{"compound": "gaseous InMe(NHMe)", "system": "name: methyl(methylamido)indium", "method": "binary-encounter-Bethe (BEB) theory on G0W0 levels//ωB97X-D3(BJ)", "remark": "not checked against measurements", "total electron ionization cross section at 50 eV [Å²]": 13.5, "total electron ionization cross section at 70 eV [Å²]": 14.2, "total electron ionization cross section at 100 eV [Å²]": 13.7, "total electron ionization cross section at 200 eV [Å²]": 11.0, "total electron ionization cross section at 500 eV [Å²]": 6.58, "total electron ionization cross section at 1000 eV [Å²]": 4.03}
{"compound": "amorphous SiO2 bearing 4.1 OH groups per square nanometer", "system": "C atom (in a molecule with no bond to the surface; bonded to 3 H and Si; one of 2 alike) of intact adsorbed SiMe2Cl2, adsorbed at an areal density of 0.69/nm²", "method": "r2SCAN on r2SCAN+rVV10 geometries", "remark": "one small patch, and a learned potential made the glass; the surface is metastable, as it has a lower form", "atoms-in-molecules (AIM) charge on C in the ground state [e]": -0.84, "Q_Bader of C (final state, incl. core-hole charge) [e]": -1.40, "change in adsorbate Bader electron population from the ground state to the core-hole state (overestimates electron transfer)": 0.05}
{"compound": "wurtzite AlN", "space_group": "#186", "system": "Be_{Al}–v_{Al} center, charge -1, spin 3/2, about Cs symmetry, nucleus: Al with 4 N at 1.85 to 1.90 Å, 3.79 Å from the atom with the most spin, mean of 2 alike", "method": "DD-PBE0 on HSE06 geometries", "remark": "a state with opposed spins is lower; the ground state is unsure; the isotropic part lacks core polarization", "isotropic ²⁷Al HFCC [MHz]": -7.28, "²⁷Al anisotropic hyperfine constant b (A∥ = a + 2b) [MHz]": 0.45}
{"compound": "gas-phase oxidative addition of Cl2 to RhCl3 to form RhCl5", "method": "ωB97X-D3(BJ)", "remark": "a ground state's spin is unsure", "Rh partial charge in the first reactant (Hirshfeld scheme) [e]": 0.47}
{"compound": "InAl3P4", "space_group": "#215", "system": "point defect Pd_{Al}, atomically ordered alloy", "method": "hybrid DFT (HSE06)", "highest stable defect charge state [e]": 1, "minimum stable charge q_min [e]": -2}
{"compound": "β-ZrF4(-111)", "system": "ligand transfer F* + SiBr4 → Br* + SiFBr3, which hands Br to a top Zr atom (originally bonded to 6 F), 1.80 nm² cell", "method": "r2SCAN+rVV10", "zero-point correction to the activation barrier from the adsorbed state [eV]": 0.01, "ΔZPE of the transition state relative to the separated reactants [eV]": 0.02, "ZPE correction to the adsorption energy before reaction [eV]": 0.01, "ZPVE correction to ΔE_rxn (separated products relative to separated reactants) [eV]": 0.02}
{"compound": "MoSi2", "space_group": "#139", "system": "cleavage through a sheet of Co on Mo sites in the (001) plane, C11b-type structure, Co coverage 2.44 nm⁻² (1 per 4 in-plane primitive cells), neutral supercell, cut across a 1.33 Å interplanar gap, both faces Si-terminated", "method": "RPBE on rescaled r2SCAN geometries", "remark": "not checked against measurements; may be of another magnetic state", "change in rigid work of separation per Co atom relative to the pure crystal [eV]": -1.03, "σ_max of the rigid traction–separation curve (estimated at the r²SCAN peak position) [GPa]": 29.9, "relative change in peak traction compared with the pure crystal, estimated at the r2SCAN peak opening [%]": -7.0}
{"compound": "Al2O3 on Al0.25Ga0.75N(0001)", "system": "Ga atom (bonded to 3 N at 1.87 to 1.88 Å; 2.4 Å from the defect's centre; 3.3 Å into the Al0.25Ga0.75N from the interface at the Ga face (0001) of Al0.25Ga0.75N) at an N vacancy (charge +3; 4.0 Å into the Al0.25Ga0.75N from the interface at the Ga face (0001) of Al0.25Ga0.75N) in a stack", "method": "PBEsol ΔSCF on HSE06 geometries", "remark": "atoms' shifts narrowly missed their lab check; one small model of the interface; the glass has partly ordered", "ΔE_B(Ga 2p) relative to the same atom in the defect-free system [eV]": 1.74, "initial-state component of the Ga 2p CLS vs. the same atom in the defect-free cell [eV]": 2.01, "final-state component of the Ga 2p CLS vs. the same atom in the defect-free cell [eV]": -0.27}
{"compound": "Pb adatom on free-standing O-doped 1H-WSe2 monolayer (one upper-face Se replaced by O)", "system": "at its adsorption site for approach from above", "method": "r2SCAN+rVV10", "Bader charge of Pb [e]": 0.39, "atomic moment of lead by Hirshfeld analysis [μB]": 1.22, "total spin magnetic moment [μB]": 2, "d_min(Pb–O) [Å]": 2.43}
{"compound": "a-In-Zn-O (cation ratio In:Zn = 1:5)", "system": "O atom (of those within 4 Å) whose 1s level changes most at interstitial H (charge -1)", "method": "LAK ΔSCF on r2SCAN geometries", "remark": "not checked against measurements; a learned potential made the glass; some sites aren't minima in HSE06; some sites include a lasting rearrangement of the glass; most sites probably have a lower form", "dispersion (1 s.d.) of oxygen 1s core-level shifts among 24 sites [eV]": 0.38}
{"compound": "the reactant complex of the gas-phase ligand exchange Ta(CH3)2F3 + Al(CH3)3 → Ta(CH3)3F2 + Al(CH3)2F", "system": "singlet", "method": "PW6B95-D3(BJ)//ωB97X-D3(BJ)", "remark": "not checked against measurements", "enthalpy change from the free reactants at 298 K [kJ/mol]": -53.6}
{"compound": "Ni3Si", "space_group": "#221", "system": "dissolved Au, chemical-potential range limited by precipitation of the pure elements or by vacancies forming spontaneously, without other compounds as competing phases", "method": "PBEsol on r2SCAN geometries", "remark": "not checked against measurements", "activation energy for interstitial diffusion at equilibrium under Ni-rich conditions, referenced to the most stable site [eV]": 5.18, "activation energy for interstitial diffusion at equilibrium under Si-rich conditions, referenced to the most stable site [eV]": 5.68}
{"compound": "Ti5Si3", "space_group": "P63/mcm", "system": "F migration by the interstitial mechanism, at the highest saddle for diffusion in three dimensions, F next to 2 Si and 3 Ti", "method": "DFT (r2SCAN)", "remark": "rough, from a coarse k-mesh", "V_rel [Å3]": 9.8}
{"compound": "a-In–Ga–Zn–O with cation ratio In:Ga:Zn = 2:1:1", "system": "O atom (neighbours In at 2.08 Å (which has 5 O), In at 2.10 Å (4 O), In at 2.27 Å (4 O), In at 2.30 Å (5 O); 2.69 Å from the defect) at an O vacancy (charge 0; the missing O was bonded to 3 In and 1 Zn; nearest metals Zn at 1.5 Å, In at 2.1 Å, In at 2.1 Å, In at 2.6 Å and In at 3.5 Å)", "method": "LAK on r2SCAN geometries", "remark": "such values missed their lab check; a learned potential made the glass; it may ionize in a larger cell; the sign means little, as η is near 1", "C_Q(¹⁷O) [MHz]": -2.05, "quadrupolar asymmetry parameter η_Q": 0.90}
{"compound": "a-In-Ga-O (cation ratio In:Ga = 1:5)", "system": "O atom (bonded to 3 In and 1 Ga; 3.13 Å from the defect) at an O vacancy holding two H (charge +2; as one H on metal and a hydroxyl; the missing O was bonded to 1 In and 2 Ga; nearest metals Ga at 1.8 Å, Ga at 1.9 Å, In at 2.3 Å, Ga at 3.1 Å and Ga at 3.3 Å)", "method": "DFT (r2SCAN)", "remark": "such values missed their lab check; a learned potential made the glass", "C_Q(¹⁷O) [MHz]": 2.47, "quadrupolar asymmetry parameter η_Q": 0.71}
{"compound": "amorphous In-Ga-Zn oxide (In:Ga:Zn = 2:1:3)", "system": "In atom (bonded to 6 O; 3.88 Å from the defect) at an O vacancy with one H 2.6 Å away (charge -1; as H on metal; the missing O was bonded to 3 In and 1 Zn; the metals nearest to the vacant site are In at 1.8 Å, Zn at 2.3 Å, In at 2.3 Å, In at 2.6 Å and Zn at 2.8 Å)", "method": "DFT (r2SCAN)", "remark": "not checked against measurements; a learned potential made the glass; it may ionize in a larger cell; metals trap two of the electrons, and in HSE06 such forms are almost never as stable as charge +1; without the cell's charged background, about 0.2 eV higher per unit of positive charge; with the core hole its sign may differ", "initial-state chemical shift of the In 1s binding energy from its mean in the defect-free film [eV]": -0.12, "initial-state indium 1s core-electron binding energy minus that of the same atom without the defect [eV]": -0.25}
{"compound": "O dangling bond (backed by one Si) with added H near the interface of SiO2 on Si(110) (model 2)", "system": "a-SiO2 side of interface 2, d = 3.6 Å", "method": "hybrid DFT (HSE06)", "remark": "one site in one model", "net magnetic moment (spin only) in charge state 0 [μB]": 0.00}
{"compound": "4H-SiC", "system": "vanadium on the Si site paired with a missing C atom, on h-site C and h-site Si, spin moment 0 μB for charge -1 and 1 μB for charge -2, metastable state at charge -2", "method": "hybrid DFT (HSE06)", "remark": "from an extrapolated curve; such barriers missed their lab check, and real ones can be far lower", "classical barrier for electron capture at charge state -1 (configuration-coordinate diagram) [eV]": 0.02}
{"compound": "amorphous In-Ga oxide (In:Ga = 3:1)", "system": "O atom (bonded to 4 In at 2.14 to 2.33 Å), defect-free, quenched sample 8", "method": "r2SCAN with semicore states", "remark": "such values missed their lab check; a learned potential made the glass", "C_Q(¹⁷O) [MHz]": 1.20}
{"compound": "reaction of aqueous HF2⁻ with Si(SiH3)3-Br (a cluster model of Si after halogen etching) that breaks the Si-Br bond", "system": "microsolvated by 4 extra waters, 1 mol/L etchant, associative route", "method": "ωB97M-V/SMD//B3LYP-D4", "remark": "this method missed its lab check; no saddle was found, so a constrained structure stands in for it", "relative free energy of TS2 at 25 °C (Si-Br cleavage, separated reactants taken as zero) [kJ/mol]": -18.8}
{"compound": "acid hydrolysis of the Si–C bond in the low-k organosilicate cluster model Si(OH)3-CH3 by aqueous H3O⁺", "system": "no extra explicit H2O, [etchant] = 1 M, direct route, no adduct", "method": "r2SCAN-D4/SMD//B3LYP-D4", "remark": "this method missed its lab check; with so few waters the separated reactants lie too high, so the etchant seems too reactive", "relative Gibbs free energy of transition state 1 (H transfer, 25 °C, separated reactants = 0) [kJ/mol]": 105.5, "ΔG(INT) vs. separated reactants (bond intact, 25 °C) [kJ/mol]": 88.8, "Gibbs energy of the second transition state relative to the separated reactants (Si-O forms and Si-C breaks, 25 °C) [kJ/mol]": 106.5, "relative Gibbs energy of the post-reaction complex (25 °C, separated reactants as zero) [kJ/mol]": -42.9}
{"compound": "HfSiO4", "space_group": "#141", "system": "B_{Si}–v_{O} center, charge +2, spin 1/2, about Cs symmetry, nucleus: Hf with 8 O at 2.10 to 2.31 Å, 4.07 Å from the atom with the most spin", "method": "PBEsol on HSE06 geometries", "N↑ − N↓ in the atom's Voronoi cell [electrons]": 0.004}
{"compound": "RuAl(110) with 4.0 F per nm² on its terrace", "system": "etch step *RuF3 + *F → RuF4(g) (the Ru is an adatom, and takes F from the terrace), 1.00 nm² cell", "method": "rev-vdW-DF2//r2SCAN+rVV10", "remark": "not checked against measurements; its electronic state is in doubt; r2SCAN+rVV10's magnetism here may be an artefact; the open-shell product is less sure", "ΔE_rxn (to separated products) [eV]": 5.66, "E_des of the gaseous product [eV]": 4.61}
{"compound": "amorphous Al2O3 bearing F, in a rearranged configuration", "system": "recoil ejection of AlF2 from the surface, 22.45 eV outward normal kick, whole AlF2 moiety with shared ligands, anchored by 4 Al-O and 2 F-Al bonds, Al 2.99 Å below the highest atom, 1.11 nm² cell, 0 K, 1 trajectory", "method": "r2SCAN molecular dynamics", "remark": "a learned potential made the glass", "force on AlF2 at 57.02 fs (positive back toward the surface) [eV/Å]": 3.08, "force on AlF2 at 69.46 fs (positive back toward the surface) [eV/Å]": 2.53, "force on AlF2 at 80.54 fs (positive back toward the surface) [eV/Å]": 1.66, "force on AlF2 at 95.97 fs (positive back toward the surface) [eV/Å]": 0.83, "force on AlF2 at 110.27 fs (positive back toward the surface) [eV/Å]": 0.38, "force on AlF2 at 124.94 fs (positive back toward the surface) [eV/Å]": 0.32}
{"compound": "P42/nmc tetragonal HfO2 containing 6.25% silicon and 6.25% titanium on the metal sites", "system": "0 GPa, Hf28Si2Ti2O64 quasirandom supercell, single configuration", "method": "r2SCAN+rVV10", "remark": "the tetragonal cell is distorted, and is tetragonal only on average", "crystallographic density [g cm⁻³]": 9.769}
{"compound": "bare TiN(100)", "system": "C atom (bonded to 3 H and Zn; one of 2 alike) of intact adsorbed ZnMe2, coverage 0.86 per nm²", "method": "r2SCAN ΔSCF on r2SCAN+rVV10 geometries", "remark": "not checked against measurements", "initial-state part of the C 1s shift (relative to C bonded to 3 H and Zn in gaseous ZnMe2, after adding the adsorbate-free surface's work function) [eV]": -0.11}
{"compound": "bare Cu(111)", "system": "C atom (bonded to H, 2 C and La; one of 15 alike) of intact adsorbed LaCp3, coverage 1.14 per nm²", "method": "RPBE ΔSCF on r2SCAN+rVV10 geometries", "remark": "its lab check passed, but had no case like this; at best metastable, as a reacted form is lower", "C 1s BE (vs. E_F, one-point calibration to experiment) [eV]": 283.50}
{"compound": "HfO2", "space_group": "#29", "system": "polar o-phase (b < c < a setting), uniaxial tensile stress along [010], lateral stresses relaxed", "method": "DFT (r2SCAN)", "true axial stress σ_t under 1% tensile strain [GPa]": 3.47, "true axial stress σ_t under 2.5% tensile strain [GPa]": 8.82, "true axial stress σ_t under 5% tensile strain [GPa]": 17.8, "true axial stress σ_t under 7.5% tensile strain [GPa]": 26.5, "true axial stress σ_t under 10% tensile strain [GPa]": 34.3, "true axial stress σ_t under 12.5% tensile strain [GPa]": 40.6}
{"compound": "SiClCH3 on the Si/Ti-terminated C54 TiSi2(131) surface (a < b < c setting)", "method": "optB88-vdW//rev-vdW-DF2", "remark": "the same calculation in rev-vdW-DF2 missed its lab check", "ΔE_form (ref. CH4(g), SiH4(g), HCl(g), H2(g)) [eV]": -1.81}
{"compound": "BiSbTe3", "space_group": "P2/m", "system": "Pd on Sb's site, an ordered alloy", "method": "r2SCAN+rVV10 with HSE06 band edges", "remark": "a charge may not be stable; this method missed its lab check", "minimum stable charge q_min [e]": -3}
{"compound": "the reaction Co(acac)3* + O* → Co(CH3C(O)CHC(CH2)O)(acac)2* + OH* on Co(0001)", "system": "acac: acetylacetonate", "method": "rev-vdW-DF2", "remark": "this method puts whole depositions too far uphill", "reaction energy for separately adsorbed reactants and products [eV]": 0.07}
{"compound": "HF/hexagonal La2O3(0001) at 3.3 HF nm⁻², from the clean surface", "system": "removal of one surface atom as LaF3(g), 1.20 nm² supercell", "method": "r2SCAN+rVV10", "remark": "not checked against measurements; a rebuilt layer, which a real surface needn't reach; an upper bound", "minimum removal energy over the sites sampled, any ligands coming from the surface [eV]": 8.93}